{"compound": "H-terminated Si(100)-(2×1) (initially one H per dimer atom) with 5.1 H atoms per nm² replaced by Cl", "system": "recoil ejection of Cl from the surface, Cl knocked outward at 0° to the surface normal, no atom higher, 1 Cl-Si bond to the substrate, 1.18 nm² supercell at 0 K", "method": "r2SCAN molecular dynamics", "remark": "this method missed its lab check on differences between elements' cohesive energies", "energy threshold for recoil-induced ejection (E_thr) [eV]": 5.01, "threshold recoil energy as a multiple of the removal energy without relaxation": 1.22}